Calculated properties

| Formula | Symmetry | Case | Functional | Remark | Phonon frequency below which 50% of the heat is carried for a grain size of 100 nm [1/cm] | Phonon frequency below which 90% of the heat is carried for a grain size of 100 nm [1/cm] |
|---|---|---|---|---|---|---|
| Mn15O20Br6 | Fm-3m | at 300 K | r2SCAN+U | These force constants put the top of the spectrum at 667 cm⁻¹, where frozen waves give 708, so the fit is doubtful | 62 | 244 |
| MgAl2GeN4 | I-42m | at a temperature of 600 K | r2SCAN | - | 168 | 397 |